Compound	Symmetry	System	expt.	Theory	Remark	Result
MgScAlO4	R3m	(11-20) face, 4.9 Å thin film	-	DFT-PBEsol	-	VBM depth below vacuum 5.48 eV
CoNiSi4	C2/m	-	-	DFT-PBEsol	-	volume 12.6 Å³/atom
FeNiB2	Pmn21	(100) surface, 9.2 Å film	-	BLYP	doubtful	electron work function 4.83 eV
InI (indium monoiodide)	Cmcm	(0 1 0) face, 6.2 Å thin film	-	DFT (LDA)	-	computed direct band gap 2.064 eV
Si5Ge11	Pm	-	-	DFT (LDA)	-	volume 21.0 Å³/atom
9R-zinc monosulfide	R3m	(11-20) face, 7.6 Å thin film	bulk ZnS (sphalerite, F-43m): band gap 3.54 eV (298 K)	DFT-HSE06	-	computed Eg 3.92 eV
alpha-CdSO4	Pmn21	(100) surface, 9.9 Å film	-	HSE06@PBE	-	computed direct band gap 4.888 eV
ZrTiSi4	F222	-	-	DFT-PBEsol	-	E_form -0.63 eV/atom
alpha-plumbic oxide	-	(1 0 0) face, 10.1 Å thin film	-	DFT-PBEsol	-	specific surface energy 1.17 J m⁻²
beta-NaFeO2-type lithium gallium disulfide	-	-	band gap 4.15 eV	HSE06@PBE	-	computed Eg 4.22 eV
PdRu3	Imm2	-	-	DFT-PBEsol	-	electronic DOS in a window of about ±0.4 eV centered on the Fermi energy 1.091 states/eV per atom; polarization-averaged intraband plasma energy 5.902 eV; bulk resistivity × MFP, directional mean 6.492 10⁻¹⁶ Ω m²; alloy formation energy referenced to the P63/mmc phases of ruthenium and palladium 159.8 meV per atom
CrMoCN	P-6m2	B replacing C (BC), 1 of 8 replaced	-	DFT-r2SCAN	-	electronic DOS in a window of about ±0.4 eV centered on the Fermi energy 0.395 states/eV per atom